Calculated properties

Sr3Mg2Ga9 (Immm) was studied in r2SCAN, where its electric field gradient V_zz at Mg equals 0.17 ×10²¹ V/m², its electric field gradient asymmetry η at the magnesium nucleus equals 0.30, its size of the Mg NMR quadrupolar coupling C_Q equals 0.810 MHz and its highest zero-field quadrupole resonance frequency of the Mg nuclei equals 0.239 MHz.

Within r2SCAN, Ba3ZnIn4 (Pmmn) is found to have an electric field gradient V_zz at Zn of 4.63 ×10²¹ V/m², an electric field gradient asymmetry η at the zinc nucleus of 1, a size of the Zn NMR quadrupolar coupling C_Q of 13.7 MHz and a highest zero-field quadrupole resonance frequency of the Zn nuclei of 3.61 MHz.

Within r2SCAN, Hf4Ga3Al (Pmm2) is found to have an electric field gradient V_zz at Al of 0.85 ×10²¹ V/m², an electric field gradient asymmetry η at the aluminum nucleus of 0.31, a size of the Al NMR quadrupolar coupling C_Q of 3.02 MHz and a highest zero-field quadrupole resonance frequency of the Al nuclei of 0.889 MHz.

La2Rh4Ga3Sn (P-4m2) was studied in r2SCAN, where its electric field gradient V_zz at La equals 1.72 ×10²¹ V/m², its electric field gradient asymmetry η at the lanthanum nucleus equals 0.34, its size of the La NMR quadrupolar coupling C_Q equals 8.56 MHz, its highest zero-field quadrupole resonance frequency of the La nuclei equals 1.81 MHz, its electric field gradient V_zz at Sn equals -7.00 ×10²¹ V/m² and its electric field gradient asymmetry η at the tin nucleus equals 0.00.

Within r2SCAN, Sr2AgAu (Pmc21) is found to have an electric field gradient V_zz at Ag of 5.81 ×10²¹ V/m² and an electric field gradient asymmetry η at the silver nucleus of 0.80.

ScZr12Zn3 (P4/mmm) was studied in r2SCAN, where its electric field gradient V_zz at Sc equals -1.07 ×10²¹ V/m², its electric field gradient asymmetry η at the scandium nucleus equals 0.00, its size of the Sc NMR quadrupolar coupling C_Q equals 5.69 MHz and its highest zero-field quadrupole resonance frequency of the Sc nuclei equals 1.22 MHz.

PdGaO2 (R-3m) was studied in r2SCAN, where its electric field gradient V_zz at Ga equals 2.51 ×10²¹ V/m², its electric field gradient asymmetry η at the gallium nucleus equals 0.00, its size of the Ga NMR quadrupolar coupling C_Q equals 10.4 MHz, its highest zero-field quadrupole resonance frequency of the Ga nuclei equals 5.19 MHz, its electric field gradient V_zz at O equals 4.69 ×10²¹ V/m² and its electric field gradient asymmetry η at the oxygen nucleus equals 0.00.

Within r2SCAN, ScNbPd14 (P4/mmm) is found to have an electric field gradient V_zz at Sc of -0.41 ×10²¹ V/m², an electric field gradient asymmetry η at the scandium nucleus of 0.00, a size of the Sc NMR quadrupolar coupling C_Q of 2.17 MHz, a highest zero-field quadrupole resonance frequency of the Sc nuclei of 0.465 MHz, an electric field gradient V_zz at Nb of -2.46 ×10²¹ V/m² and an electric field gradient asymmetry η at the niobium nucleus of 0.00.